| Compound | System | Functional | Remark | Segregation energy at the most favorable segregation site, referenced to the lowest-energy bulk Ir site (negative means segregation is favorable) [eV] |
|---|---|---|---|---|
| cobalt at the symmetric [-111] tilt boundary Σ7 (321) of fcc iridium | 1.21 solute atoms/nm² | RPBE | the same calculation in r2SCAN missed its lab check | -0.05 |